DFT results

Q: What does r2SCAN+rVV10 give for Al-substituted polar orthorhombic HfO₂ with Al on 6.25% of cation sites and 1.56% of the O sites vacant to compensate it (uniform cation-plane-crossing switching path through Pbcm (oxygen crosses), (001) film, ε_biax = +2%, one quasirandom Hf₃₀Al₂O₆₃ cell)?
A: The transition-state volume per cation is 32.81 Å^3 and the calculated energy band gap (at the transition state) is 3.87 eV.

Q: What does r2SCAN give for interstitial O in monoclinic HfO2 (P21/c) (charge 0, on the O site with 3 Hf at 2.04 to 2.14 Å) (remark: such values missed their lab check)?
A: The defect-induced change in the 1s binding energy of one oxygen atom 0.0 Å from the center of the defect (initial-state model, relative to the perfect crystal) is 2.23 eV, the defect-induced change in the 1s binding energy of one oxygen atom 1.5 Å from the center of the defect (initial-state model, relative to the perfect crystal) is 2.60 eV, the defect-induced change in the 1s binding energy of one oxygen atom 2.5 Å from the center of the defect (initial-state model, relative to the perfect crystal) is -0.12 eV, the initial-state O 1s core-level binding energy shift relative to the pristine crystal, averaged over 2 atoms at 2.6 Å from the defect center (lower value of 2 inequivalent site types at that distance) is -0.06 eV, the O 1s BE(defective) − BE(pristine), initial state only, single atom, higher-valued of 2 kinds of site at 2.6 Å from the defect centre is 0.09 eV and the defect-induced change in the 1s binding energy of one oxygen atom 2.7 Å from the center of the defect (initial-state model, relative to the perfect crystal) is 0.10 eV.

Task: estimate the LAK on r2SCAN geometries result for a Zn atom (bonded to 4 O at 1.98 to 2.02 Å) in amorphous oxide with a metal composition of In:Ga:Zn = 4:2:3 (pristine structure from quench run 4) (remark: such values missed their lab check; a learned potential made the glass).
Answer: zinc-67 quadrupolar coupling C_Q 15.8 MHz

Q: What does transition-state theory on rev-vdW-DF2//r2SCAN+rVV10 give for the reaction Hf(OtBu)4 → Hf(OtBu)3* + OtBu* (Hf(OtBu)4 = tetrakis(tert-butoxo)hafnium) at a full inhibitor layer of trimethoxy(propyl)silane (bound by Si(nPr)(OMe)3 → SiC6H15O3* + ½ H2; 1.9 per nm²), less one molecule per cell, on clean (0001) facet of Ru (surface cell area 1.57 nm², p = 10 Pa) (remark: not checked against measurements; with estimated vibrations)?
A: The log10(k/s⁻¹) from the adsorbed state at 250 °C is -10.5.

Task: estimate the rev-vdW-DF2 result for monolayer Bi2Se3 on a polar monolayer of α-In2Se3 (1×1 on 1×1 cells, the polar layer strained to fit, the polar layer's dipole away from Bi2Se3, which lies on its sixfold side) (remark: not checked against measurements).
Answer: Ev vs. top-surface vacuum level -6.051 eV and CBM vs. vacuum (top surface) -5.644 eV

Q: What does PBEsol give for a carbon substitutional on boron in boron nitride (#216) (q = -1, C displaced from the lattice site after relaxation)?
A: The C self-force constant along the softest principal axis is 24.7 eV/Å², the on-site force constant of C along the intermediate principal axis is 45.3 eV/Å² and the largest eigenvalue of the on-site force-constant matrix of C is 45.8 eV/Å².

Task: estimate the G0W0@r2SCAN + r2SCAN relaxation energies result for titanium at an interstitial site in yttrium aluminum garnet (YAG) (remark: a lower state may be missing; less sure for a partly filled d or f shell; an unsure finite-size correction; the host's gap may be too narrow; not converged with the cell's size; not checked against measurements).
Answer: charge-state transition level (+3/+4) referenced to the VBM 3.19 eV

Task: estimate the PBE0-D3(BJ)//ωB97X-D3(BJ) result for the gas-phase protolysis Ru(CH3)Cp(CO)2 + CH3OH → Ru(CH3O)Cp(CO)2 + CH4 (remark: the same calculation in ωB97M-V missed its lab check on transition metals' reaction enthalpies).
Answer: reaction enthalpy ΔHr (298 K) 9.4 kJ/mol

Task: estimate the ωB97X-D3(BJ) result for the bimolecular gas-phase abstraction step H + SiH₂Cl₂ → SiH₂Cl + HCl.
Answer: 298 K reaction entropy at 1 bar 47.7 J/(mol K) and ΣZPE(products) − ΣZPE(reactants) 7.3 kJ/mol

Task: estimate the RPBE result for interstitial F at the coincidence interface of tetragonal WSi₂(110) with N-terminated TiN(111) (1 solute per 0.71 nm², 4:9 surface unit cell match, twist angle 0.2°, TiN strain 1.2% and 0.4%) (remark: the same calculation in r2SCAN missed its lab check; an idealized interface, with no sites tried inside the TiN).
Answer: Δ(2γ_int) per solute atom in the Rice-Wang model, solute on the TiN fracture surface (negative = embrittling) -1.25 eV

Task: estimate the r2SCAN+rVV10 result for a substrate-free Hf₀.₅Zr₀.₅O₂ film with a thickness of 2 cation layers, cut parallel to the (001) plane of the polar Pca21 crystal (polar axis c, Hf and Zr in alternate planes, 1×2 cell, with 1 × (O²⁻ added on the positive face and O²⁻ taken off on the negative face) per 53 Å² cell, faces named by its polarization as cut) (remark: not checked against measurements; the film left that phase as it relaxed, and what it became depends on the search).
Answer: mean bond length in cation plane 1 from the P+ surface 2.070 angstrom and mean bond length in cation plane 2 from the P+ surface 2.070 angstrom

Task: estimate the transition-state theory on r2SCAN+rVV10 (no better than guessing on published processes) result for the initial uptake of (cyclopentadienyl)tris(dimethylamido)hafnium after the inhibitor trichloro(propyl)silane (100 Pa; a full layer wherever it stays) on bare Cu(111) versus amorphous SiO2 with 4.1 OH per nm² (precursor at 10 Pa) (remark: this method missed its lab check on sticking probabilities; first steps on ideal surfaces, not a film's selectivity; one patch of a glass that a learned potential made; the slab has a lower form; this approach missed its lab check on selectivity; uptake on Cu(111) is rough).
Answer: log10 of the uptake rate ratio of Cu(111) to SiO₂ at 150 °C -6.4 and log10 of the uptake rate ratio of Cu(111) to SiO₂ at 250 °C -6.4

Q: What does PBEsol give for migration of the Zn(Mo)–v(Mo) pair in bcc molybdenum (path: the lowest for long-range travel) (remark: this method missed its lab check)?
A: The lowest principal value of the elastic dipole difference, saddle point minus orientation-averaged ground state (positive = expansive) is -3.6 eV, the intermediate principal value of the saddle-point elastic dipole tensor relative to the orientation-averaged ground state (positive = expansive) is 1.8 eV and the highest principal value of the activation elastic dipole tensor (saddle point minus orientation-averaged ground state, positive for expansion) is 2.8 eV.

Q: What does RPBE on r2SCAN geometries give for gallium diffusion via vacancies in nickel monoaluminide (#221) (substituting for Al, as a complex with a vacant Al site) (remark: not checked against measurements)?
A: The solute–vacancy binding energy (positive = attractive) is 0.10 eV.

Q: What does r2SCAN give for chromium at an interstitial site in sapphire (alumina)?
A: The dNN(Cr–O) at q = +2 is 1.98 angstrom, the dNN(Cr–O) at q = +1 is 2.04 angstrom and the dNN(Cr–O) at q = 0 is 2.11 angstrom.

Task: estimate the B2GP-PLYP-D3(BJ)//ωB97X-D3(BJ) result for GeBr → Ge + Br (gas phase) (remark: not checked against measurements; an atom's spin-orbit lowering may be too small).
Answer: ΔE_diss(0 K) 3.51 eV

Q: What does r2SCAN on r2SCAN+rVV10 geometries give for the reaction Ga-O + HF → Ga-F + H-O of one molecule with one Ga-O bond in amorphous InGaZnO4 (at one 1.84 Å bond picked for a low transition state, with the attacked Ga bonded to 4 O, and the leaving O to 3 Ga at angles of 114° and 152° to the bond) (remark: the same calculation in r2SCAN+rVV10 missed its lab check on reaction energies; a learned potential made the glass; other bonds change too; the search is unsure in glasses with a metal; the molecule falls apart with no barrier; the attacked bond doesn't fully break)?
A: The ΔE_rxn (vs. free molecule + empty glass, negative = favourable) is -0.65 eV.

Task: estimate the transition-state theory on CCSD(T)//PBE0-D3(BJ) result for the gas-phase reaction Ir(Me-amd)(C2H4)2 + NH3 → Ir(NH2)(C2H4)2 + HMe-amd (Me-amd: N,N'-dimethylacetamidinato) (remark: not checked against measurements; the saddle lies below the separated products; the reactants first form a complex; the barrier from the reactants' complex may be much higher).
Answer: log10 of the rate per molecule in s⁻¹ at a co-reactant partial pressure of 100 Pa and 200 °C -7.6, log10 of the rate per molecule in s⁻¹ at a co-reactant partial pressure of 100 Pa and 300 °C -4.7 and log10 of the rate per molecule in s⁻¹ at a co-reactant partial pressure of 100 Pa and 400 °C -2.6

Task: estimate the r2SCAN+rVV10//rev-vdW-DF2 result for the reaction CH3C(O)CHC(CH2)O* → CH3CCHC(CH2)O* + O* on Al/Co-terminated CoAl(110) (remark: the same calculation in rev-vdW-DF2 missed its lab check; the program warned about an electronic state; the slab's lower magnetic state isn't used).
Answer: forward barrier Ea,fwd, referenced to the adsorbed reactant 0.78 eV

Task: estimate the r2SCAN on HSE06 geometries result for iron at an interstitial site in zinc blende Si₀.₅Ge₀.₅ (an ordered alloy, charge +1, spin 3/2, about C3v symmetry, nucleus: Fe with 4 Si at 2.45 to 2.50 Å and 6 Ge at 2.77 to 2.85 Å, part of the defect and with the most spin) (remark: transition-metal guests' couplings missed their lab check; the orbital term is left out, and may be large).
Answer: isotropic ⁵⁷Fe hyperfine coupling constant A_iso -9.78 MHz and ⁵⁷Fe dipolar hyperfine parameter A_dip (A∥ = A_iso + 2A_dip) 1.82 MHz

Q: What does LAK on r2SCAN geometries give for a Zn atom (neighbours O at 1.90, 1.93 and 1.96 Å; nearest metal Zn at 2.97 Å; 1.92 Å from the defect) with the most spin in its sphere at an O vacancy (charge +1; the missing O was bonded to 4 Zn; nearest metals Zn at 1.8 Å, Zn at 1.8 Å, Zn at 1.9 Å, Zn at 2.1 Å and Ga at 3.4 Å) in amorphous oxide with a metal composition of In:Ga:Zn = 5:1:6 (remark: not checked against measurements; a learned potential made the glass; it may ionize in a larger cell; the isotropic part lacks core polarization; this form is never the stable one in HSE06)?
A: The ⁶⁷Zn isotropic hf coupling is 140 MHz, the zinc-67 principal hyperfine parameter A of smallest magnitude is 130 MHz, the intermediate-magnitude principal component of the zinc-67 hyperfine interaction is 134 MHz and the zinc-67 principal hyperfine parameter A of largest magnitude is 157 MHz.

Q: What does transition-state theory on rev-vdW-DF2//r2SCAN+rVV10 give for the reaction N-H* + Hf(NMe2)4 → N-Hf(NMe2)3* + HNMe2 (Hf(NMe2)4 = tetrakis(dimethylamido)hafnium) on TiN(111), with a full layer of NH in the places of the next N (0.93 nm² cell, gas at 10 Pa) (remark: this method missed its lab check on sticking probabilities; crowded by its periodic images; includes a surface proton's move)?
A: The log10(net TOF / s⁻¹) at 150 °C, without competing reactions is -6.2, the log10(net TOF / s⁻¹) at 250 °C, without competing reactions is -6.0, the log10(net TOF / s⁻¹) at 350 °C, without competing reactions is -5.8 and the log10(net TOF / s⁻¹) at 450 °C, without competing reactions is -5.6.

Q: What does r2SCAN give for a molecule of N₂ occupying an interstice in an amorphous oxide of In and Zn in the atomic ratio 1:2 (at a site beside a void where it rests at charge 0 as an N2 molecule, with N bonded to Zn at 2.07 Å, and N bonded to In at 2.62 Å, Fermi level at the conduction band minimum, against N2 gas) (remark: a learned potential made the glass; not checked against measurements; without dispersion; one site in one model)?
A: The E^f (q = 0) is 1.05 eV.

Q: What does scalar-relativistic MP2 give for a pair of neutral B and As atoms in vacuum (ΔE = E_pair − ΣE_atom, lowest electronic state identified) (remark: not checked against measurements)?
A: The V(r = 1.4 Å) is 1.001 eV, the V(r = 1.5 Å) is -0.975 eV and the V(r = 1.6 Å) is -2.051 eV.

Task: estimate the r2SCAN+rVV10//rev-vdW-DF2 result for the reaction SiH* → H* + Si* on Ir(211) (remark: the same calculation in rev-vdW-DF2 missed its lab check).
Answer: forward barrier Ea,fwd, referenced to the adsorbed reactant 0.29 eV

Q: What does RPBE give for a single Cu adatom on Cu(100) with 25% of the surface-layer atoms replaced by In (remark: not checked against measurements; the adatom is metastable, as it's lower once it enters or rearranges the surface; the added element's arrangement is assumed)?
A: The hopping barrier along the easiest diffusion direction is 0.424 eV and the energy barrier for the exchange mechanism with a surface atom is 0.241 eV.

Q: What does HSE06 give for an adatom of Cl on free-standing monolayer PdSe2 (pentagonal)?
A: The charge state with the lowest formation energy at midgap EF is 0.00 e, the highest stable charge state is 1 e and the lowest thermodynamically stable charge state is -1 e.

Q: What does r2SCAN+rVV10 give for wurtzite-type Ga₀.₇₅Sc₀.₂₅N with gadolinium substituted on 4.17% of the cation sites (zero external stress, random alloy modelled by one Ga₃₄Sc₁₂Gd₂N₄₈ SQS) (remark: not checked against measurements)?
A: The unit-cell parameter a is 3.297 angstrom and the c-axis length is 5.207 angstrom.

Q: What does optB88-vdW//rev-vdW-DF2 give for the reaction CH2C(O)O* → CHC(O)O* + H* on Rh(111) (remark: not checked against measurements)?
A: The surface reaction energy ΔE, each adsorbate in its own cell is 0.34 eV.

Q: What does LDA give for polar orthorhombic (Pca21) Hf0.5Zr0.5O2 with Sc on 6.25% of the cation sites and compensating vacancies on 1.56% of the O sites ((111) film at -3% biaxial strain, one quasi-random Hf15Zr15Sc2O63 cell, single domain, axis 1 the long one and 3 along the polarization as counted from fluorite) (remark: not checked against measurements)?
A: The elastic tensor component C11 is 441 GPa, the elastic tensor component C22 is 417 GPa, the elastic tensor component C33 is 391 GPa, the elastic tensor component C23 is 150 GPa, the elastic tensor component C13 is 169 GPa and the elastic tensor component C12 is 211 GPa.

Task: estimate the PBE0-D3(BJ)/SMD//B3LYP-D4 result for aqueous-phase silicon–oxygen bond cleavage by H₃PO₄ in hydrogen silsesquioxane modeled as the SiH(OSiH₃)₂–OSiH₃ cluster (3 additional explicit H₂O, etchant at 1 mol L⁻¹, associative reaction path) (remark: this method missed its lab check).
Answer: ΔGRC relative to isolated reactants (T = 25 °C) 31.7 kJ/mol, ΔG‡(TS1) vs. separated reactants (Si–O formation, 25 °C) 73.9 kJ/mol, ΔGIM relative to the sum of the isolated reactants (adduct intermediate, T = 25 °C) 68.7 kJ/mol and Gibbs energy ΔG of the post-reactive complex relative to the reactants at infinite separation (25 °C) 21.6 kJ/mol

Task: estimate the ωB97M-V//PBE0-D3(BJ) result for the gas-phase reaction MoO2(acac)2 + H2 → MoO2H(acac) + Hacac (acac: acetylacetonato) (remark: not checked against measurements).
Answer: enthalpy of activation at 298 K (one step, relative to separated reactants) 152.1 kJ/mol, one-step Gibbs free energy barrier at 298 K and 1 bar relative to the separated reactants 183 kJ/mol, one-step Gibbs free energy barrier at 500 K and 1 bar relative to the separated reactants 206 kJ/mol and one-step Gibbs free energy barrier at 700 K and 1 bar relative to the separated reactants 229 kJ/mol